DFT results

Formula, Symmetry, Functional, ∂E_g/∂p [meV/GPa], Computed ∂E_g/∂(ln V) [eV], "Computed direct band gap deformation potential ∂E_g,dir/∂ln V [eV]", Inverse volume compressibility [GPa]
tetragonal Sr2SbCl, #141, r2SCAN+rVV10, -146, 4.27, 4.19, 29.2